G₀W₀@r²SCAN predicts that monoclinic Zr3Sn7O20 (space group P2/m) has a calculated excess of the least direct gap over the band gap by G0W0, before the exciton of 0.00 eV.
G₀W₀@r²SCAN predicts that perovskite YScO3 has a calculated excess of the least direct gap over the band gap by G0W0, before the exciton of 0.04 eV.
G₀W₀@r²SCAN gives brookite TiO2 (space group Pbca) a calculated excess of the least direct gap over the band gap by G0W0, before the exciton of 0.00 eV.
G₀W₀@r²SCAN predicts that orthorhombic Pb2HfO6 (space group Pbcn) has a calculated excess of the least direct gap over the band gap by G0W0, before the exciton of 0.00 eV.
G₀W₀@r²SCAN gives trigonal CdAs2O6 (space group P-31m) a calculated excess of the least direct gap over the band gap by G0W0, before the exciton of 0.47 eV.
G₀W₀@r²SCAN predicts that Na6SeS5 (space group P31m) has a calculated excess of the least direct gap over the band gap by G0W0, before the exciton of 0.92 eV.
G₀W₀@r²SCAN gives triclinic AlSi2B4O5N4(OH) (space group P-1) a calculated excess of the least direct gap over the band gap by G0W0, before the exciton of 0.76 eV.
G₀W₀@r²SCAN predicts that tetragonal CaSiO3 (space group I4/mcm) has a calculated excess of the least direct gap over the band gap by G0W0, before the exciton of 0.00 eV.
G₀W₀@r²SCAN predicts that orthorhombic CsTmCdTe3 (space group Cmcm) (remark: 4f levels left out) has a calculated excess of the least direct gap over the band gap by G0W0, before the exciton of 0.04 eV.
G₀W₀@r²SCAN predicts that Sc2IF5 (space group P4/mmm) has a calculated excess of the least direct gap over the band gap by G0W0, before the exciton of 0.07 eV.
G₀W₀@r²SCAN predicts that InAl2P3 (space group Cmc21) has a calculated excess of the least direct gap over the band gap by G0W0, before the exciton of 0.22 eV.
G₀W₀@r²SCAN predicts that orthorhombic BaTm2Se4 (space group Pnma) (remark: 4f levels left out) has a calculated excess of the least direct gap over the band gap by G0W0, before the exciton of 0.00 eV.